Computed values

With HSE, we obtain for the NaPSe₃(100) surface in P1̄ (t_film = 11.8 Å) an electron affinity χ of 3.92 eV.

Calculations on the (11-20) surface of Al2BPAs2 in P3m1 (7.5 Å film) with vdW-DF yield an electron affinity χ of 4.25 eV.